DFT results

intermetallic Mn6Co5Ni(001) slab (Immm, no. 71), 6.0 Å thick film; r2SCAN+rVV10 (remark: doubtful); electron spin polarization in an energy window around E_F -20.21 %
intermetallic Sr2Sn, slab cut parallel to the (001) plane, thickness t ≈ 10 Å; HSE06; calculated E_g^dir 0.457 eV
intermetallic Ru7Ir5 (P3m1, no. 156), nickel dopant on a ruthenium site (site 3 of 7), x_Ni = 4.76%; r2SCAN; unit-cell parameter a 2.713 angstrom; c 25.86 angstrom; mean dopant-site bond length (CN = 12) 2.667 angstrom; relative change in volume per atom -0.478 %
RhSnTe (rhodium tin telluride) (P2_1/c, no. 14), (001) face, 12.0 Å thick film; r2SCAN+rVV10; workfunction 4.58 eV
P4N3Cl11 (R3), C substituting for N, 1 in 6; r2SCAN; cell spin magnetic moment 1 Bohr magnetons; maximum atom-resolved spin moment 0.403 Bohr magnetons
intermetallic MgLa4Cu (P4/mmm, no. 123); PBEsol; electronic density of states near the Fermi level (within about 0.2 eV) 1.303 states/eV per atom
W3NbS7Se (P3m1, no. 156), neutral sulfur self-interstitial, 36 atoms per supercell, pure elements as reference; rev-vdW-DF2 (remark: doubtful: the cells may differ in a second way, such as a distortion that only some of them made, so their differences needn't come from the stated change); defect formation enthalpy ΔH_f 1.80 eV
HfCo6Si6 (P6/mmm), (10-11) surface, 7.3 Å film; r2SCAN+rVV10; electronic density of states near the Fermi level (within about 0.2 eV) 0.650 states/eV per atom
trilayer nickelate Ni3La4O8, zinc dopant on a nickel site (site 1 of 2), site fraction 1/6; PBEsol; electronic density of states near the Fermi level (within about 0.4 eV) 0.209 states/eV per atom; electron spin polarization in an energy window around E_F -12.75 %; cell spin magnetic moment 1.718 Bohr magnetons; maximum atom-resolved spin moment 0.481 Bohr magnetons
barite-type TlO4Cl(001) slab, 7.5 Å thick film; PBEsol; CBM depth below vacuum 2.50 eV
VMoC (vanadium molybdenum carbide) (P3m1, no. 156), (11-20) face, 7.4 Å thick film; BEEF-vdW; electronic density of states near the Fermi level (within about 0.2 eV) 0.936 states/eV per atom
SnGe3S4Se4 (P222, no. 16); r2SCAN+D3(BJ); enthalpy of formation -0.35 eV/atom